compound; symmetry; method; result
CrF₈Pb₂Sr; P1̄; r²SCAN+U; μ_Cr 3.06 Bohr magnetons
C₁₆H₁₂CuN₄O₄; C2/c; r²SCAN+rVV10; μ_Cu 0.67 Bohr magnetons
Mn₂O₇Rh₂; Fd3̄m; r²SCAN+U; "μ_Mn 3.96 Bohr magnetons; μ_Rh -0.63 Bohr magnetons"
Fe₅W; F4̄3m; r2SCAN; μ_W -0.75 Bohr magnetons
Co₆MnTi₅; Cmmm; r2SCAN; μ_Mn 3.58 Bohr magnetons
NbO₈SrV₂; P3̄m1; r²SCAN+U; "μ_Nb 0.21 Bohr magnetons; μ_V 0.26 Bohr magnetons"
Au₈Mn₄Pd₃; P4/mmm; r2SCAN; μ_Au 0.07 Bohr magnetons
PSr₄; Pm3̄m; r²SCAN+rVV10; μ_P 0.05 Bohr magnetons
CoP₂U; P4/nmm; r2SCAN; "μ_U 2.04 Bohr magnetons; μ_Co 0.29 Bohr magnetons"
Ba3SrAm2Ir2O12; P-4; r2SCAN; "μ_Am 4.82 Bohr magnetons; μ_Ir -0.59 Bohr magnetons"
Sc₅Zr; Cm; r2SCAN; μ_Zr -0.11 Bohr magnetons
CrMo₅Si₂; P4̄m2; r2SCAN; μ_Cr 1.26 Bohr magnetons